Computed values

compound  symmetry  case  method  remark  result
Ir₂Al₈Ge  C2/m  -  r2SCAN+SOC  -  average DOS within approximately ±0.4 eV of the Fermi level 0.227 states/eV per atom
TiRuO3  P21/m  (100) surface, 10.4 Å film  DFT (r2SCAN)  -  E_surf 1.49 J m⁻²
In₆PAs₅  R3  -  DFT (r2SCAN)  -  formation enthalpy -0.38 eV/atom
MnCoGe  Pnma  (010) surface plane, film 5.6 angstroms in thickness  hybrid DFT (HSE06)  -  computed electronic band gap 0.00 eV
ScAgZn₂  Fm3̄m  -  DFT (PBEsol)  -  average DOS within approximately ±0.4 eV of the Fermi level 0.370 states/eV per atom
A15 V3Ge  Pm-3n  -  hybrid DFT (HSE06)  -  average DOS within approximately ±0.4 eV of the Fermi level 0.881 states/eV per atom
La₃NiCu₃  C2/m  (100) surface plane, film 10.0 angstroms in thickness  DFT (PBEsol)  -  WF 3.16 eV
MgPt₄Ni₄  I4/mmm  -  DFT (r2SCAN)  doubtful  bulk modulus 194 GPa
TiSe3  P21/m  -  rev-vdW-DF2  -  formation enthalpy -0.86 eV/atom
La₂YNi₂B₂N₃  I4/mmm  O_{N} (next to 1 B), substituted fraction x = 1/15  DFT-LDA  doubtful: it includes the strain energy of another functional's geometry  ΔE_sub -2.03 eV
Rh₅Cu  P4/mmm  (101) surface plane, film 7.8 angstroms in thickness  DFT (PBEsol)  -  average DOS within approximately ±0.2 eV of the Fermi level 1.560 states/eV per atom
Cs₂NH₅  Cm  (010) surface plane, film 10.9 angstroms in thickness  PET-MAD-S 1.6+D3(BJ) (machine-learned potential)  -  E_surf 0.20 J m⁻²
GaAlNP  Pmc21  (110) surface, 12.1 Å film  hybrid DFT (HSE06)  -  computed electronic band gap 2.02 eV
HfCo8  I4/mmm  Ir substituting for Co (next to 10 Co and 2 Hf), 1 in 24  BEEF-vdW  -  average DOS within approximately ±0.4 eV of the Fermi level 1.065 states/eV per atom; spin polarisation near the Fermi level -62.80 %; total spin magnetic moment of the cell 32.59 μB; maximum atom-resolved spin moment 1.521 μB
WPd₄  R3̄m  (101̄1) surface plane, film 9.5 angstroms in thickness  r2SCAN+SOC  -  WF 4.70 eV
Cs₂MgH₄  I4/mmm  neutral V_{H} (6-fold site), 63-atom supercell  DFT (r2SCAN)  -  computed widest DOS gap near the Fermi level EF 2.205 eV; computed E_gap (HOMO-LUMO) 0.844 eV
HfNb₂N  P4/nmm  (100) surface plane, film 6.5 angstroms in thickness  DFT (PBEsol)  -  WF 3.67 eV
Nb₅Ge  Cmmm  (010) surface plane, film 13.5 angstroms in thickness  vdW-DF3-opt1  -  average DOS within approximately ±0.2 eV of the Fermi level 1.142 states/eV per atom
Zr2Cu  I4/mmm  (110) surface, 4.5 Å film  DFT (PBEsol)  -  E_surf 1.85 J m⁻²
Au8Ga3Sn2  C2/m  (100) surface, 20.0 Å film  DFT (PBEsol)  -  WF 4.58 eV
CaNi₄AsP₂  P4/mmm  neutral V_{P}, 32-atom cell, μi = μi(pure element)  DFT (PBEsol)  -  defect formation enthalpy ΔHf 3.06 eV
Cs₂PdTeO₆  P3̄m1  (112̄0) surface plane, film 12.8 angstroms in thickness  hybrid DFT (HSE06)  -  average distance from each atom to its closest neighbor 2.172 Å; geometric slab thickness excluding atomic radii 11.92 Å; shortest interatomic distance 1.916 Å
AgNCO  P2₁/m  Se_{C}, substituted fraction x = 1/8  DFT (r2SCAN)  doubtful: it includes the strain energy of another functional's geometry  ΔE_sub 2.75 eV
VRu2Zn  P4/mmm  -  DFT (PBEsol)  -  bulk modulus 242 GPa
Li₂TiN₂  P3̄m1  neutral V_{Ti}, 45-atom supercell  DFT (r2SCAN)  -  average nearest-neighbor outward relaxation at the defect site 0.129 Å; maximum atomic displacement in the host lattice 0.150 Å
ordered Hf₀.₄Zr₀.₆N  I4/mmm  (001) surface plane, film 11.3 angstroms in thickness  vdW-DF2  -  average DOS within approximately ±0.2 eV of the Fermi level 0.388 states/eV per atom
V₂MnPd₆  C2/m  (001) surface plane, film 7.7 angstroms in thickness  TM  -  WF 4.58 eV
BaMgSi  Pnma  -  GW (G0W0@r2SCAN)  -  computed electronic band gap 0.43 eV
La₆PtSe₅  C2/m  (010) surface plane, film 6.4 angstroms in thickness  hybrid DFT (HSE06)  -  computed direct band gap 0.380 eV
ZrNb₂CN₂  P3̄m1  (101̄0) surface plane, film 8.2 angstroms in thickness  TM  -  average DOS within approximately ±0.2 eV of the Fermi level 0.352 states/eV per atom
Sc₂GeSe₄  R3m  S_{Se} (site 1 of 4), substituted fraction x = 1/16  revM11  -  computed widest DOS gap near the Fermi level EF 4.690 eV; computed E_gap (HOMO-LUMO) 4.690 eV
Cu₂O  P4₃2₁2  (100) surface plane, film 3.7 angstroms in thickness  DFT (PBEsol)  doubtful: a label or description may not fit the structure that was computed  average DOS within approximately ±0.2 eV of the Fermi level 0.536 states/eV per atom